Calculated properties

HSE gives Ag3 Cd2 Pd3 (space group Fmmm, no. 69) a density of states N(E) averaged over approximately EF ± 0.4 eV of 0.190 states/eV per atom.